Calculated properties

As measured, bulk W2C (orthorhombic, Pbcn) has a band gap of 0 eV (metallic, no gap).
Task: estimate the r²SCAN+SOC result for the (001) facet of zeta-Fe2N-type W₂C (10.4 Å thick film).
Answer: calculated band gap 0.00 eV